Calculated properties

the reaction Al(CH3CH(CH2)CH3)2Cl* → Al(CH3CH(CH2)CH3)Cl* + CH3CH(CH2)CH3* on Al/Ni-terminated NiAl(110)
functional: RPBE//rev-vdW-DF2
remark: this method puts whole depositions too far uphill
reaction energy (each species adsorbed separately): -0.02 eV

α-cristobalite SiO2(101) with 4.9 Si-H per nm², reaction Si-H* + SiMe3(NMe2) → Si-NMe2* + SiHMe3 (SiMe3(NMe2) = (dimethylamino)trimethylsilane), 1.63 nm² cell
functional: r²SCAN+rVV10
remark: not checked against measurements
reaction energy (from the separated reactants to the adsorbed products): -0.62 eV
reaction energy (from the separated reactants to the separated products): -0.30 eV
desorption energy of the gaseous product: 0.32 eV

decomposition of *CCHCH2CCCHCHC to *CCH2CHC and *CCHCHC on CN-modified Ru(0001) (CN coverage 2.0 nm⁻²), 1.02 nm² cell
functional: r²SCAN+rVV10//rev-vdW-DF2
remark: not checked against measurements; close to its periodic image, so may depend on the cell's size
reaction energy (each species adsorbed separately): -0.54 eV

amorphous Si3N4 film surface with NH2 and NH site densities of 4.3 and 4.3 nm⁻², respectively, reaction N-H* + HfCp(NMe2)3 → N-Hf(C5H5)(NMe2)2* + HNMe2 (HfCp(NMe2)3 = (cyclopentadienyl)tris(dimethylamido)hafnium) at a full inhibitor layer of CF3COOH (bound by CF3COOH + NH2* → C2O2F3* + NH3; 3.4 per nm²), less one molecule per cell,, 1.16 nm² cell
functional: optB88-vdW//r²SCAN+rVV10
remark: not checked against measurements; its edge-sharing tetrahedra may be unusually reactive; one patch of a glass that a learned potential made; the slab has a lower form
reaction energy (from the separated reactants to the adsorbed products): 0.24 eV
reaction energy (from the separated reactants to the separated products): -0.28 eV

bare Cu(110), reaction BuSH → SH* + C4H9* (BuSH = butanethiol), 1.08 nm² cell
functional: r²SCAN+rVV10
remark: not checked against measurements
reaction energy (from the separated reactants to the adsorbed products): -2.13 eV

fluorinated α-Al2O3(0001), with 15.3 F per nm², ligand transfer F* + SiHCl(CH3)2 → Cl* + SiHF(CH3)2, which hands Cl to a top Al atom (originally bonded to 3 O and 3 F), 1.37 nm² cell
functional: r²SCAN+rVV10
remark: not checked against measurements; a surface atom is also pulled from its site; the product has a lower form
reaction energy (from the separated reactants to the separated products): 2.47 eV
desorption energy of the gaseous product: 0.90 eV

the reaction CH3OH* → CH2OH* + H* on Al/Sc-terminated Al3Sc(111)
functional: optB88-vdW//rev-vdW-DF2
remark: not checked against measurements
reaction energy (each species adsorbed separately): 0.14 eV

native copper oxide modeled as Cu2O(100) with 5.6 bridging OH nm⁻², reaction O-H* + Mo(NtBu)2(NMe2)2 → O-Mo(NtBu)2(NMe2)* + HNMe2 (Mo(NtBu)2(NMe2)2 = bis(tert-butylimido)bis(dimethylamido)molybdenum), 1.43 nm² cell
functional: rev-vdW-DF2//r²SCAN+rVV10
remark: not checked against measurements
reaction energy (from the separated reactants to the adsorbed products): -1.60 eV
reaction energy (from the separated reactants to the separated products): -1.22 eV
desorption energy of the gaseous product: 0.38 eV

reaction Mo(N(CH3)2)2(NH)* → Mo(N(CH3)2)2N* + H* on Mo/N-terminated β-Mo2N(001)
functional: RPBE//rev-vdW-DF2
remark: this method puts whole depositions too far uphill
reaction energy (each species adsorbed separately): -0.57 eV

Co(0001), with a full layer of H in fcc hollows, reaction BuSH → SBu* + H* (by S-H scission; BuSH = butanethiol), 0.84 nm² cell
functional: RPBE//r²SCAN+rVV10
remark: not checked against measurements
reaction energy (from the separated reactants to the adsorbed products): 1.63 eV

*CH3F → *CH3 + *F over Mo(321)
functional: RPBE//rev-vdW-DF2
remark: not checked against measurements
reaction energy (each species adsorbed separately): -2.78 eV

the reaction H2* → 2 H* on Rh(111) precovered with 2.0 CH2CHCH2 per nm², 1.01 nm² cell
functional: rev-vdW-DF2
remark: not checked against measurements; it may split as it lands
reaction energy (each species adsorbed separately): -0.64 eV